Task: estimate the PBEsol result for the Ni3Sn2 (10-11) surface in R-3m (8.8 Å slab).
Answer: calculated bandgap energy 0.0 eV

Q: What does LDA give for Se substituting for S in La3Bi2S in P-3m1 (1 in 4)?
A: The D(E) averaged from about 0.4 eV below to about 0.4 eV above EF is 0.350 states/eV per atom.

Task: estimate the WC result for ordered NaBr0.5Cl0.5 in P4/mmm (remark: doubtful: it includes the strain energy of another functional's geometry).
Answer: mixing energy relative to NaCl and NaBr in the Fm-3m structure 11.64 meV per atom

Task: estimate the WC result for V_{O}^{0} (next to 1 As) in BaBAsO5 in P3_121 (24-atom supercell, referenced to the pure elements) (remark: doubtful: it includes the strain energy of another functional's geometry).
Answer: defect formation enthalpy ΔHf 1.6 eV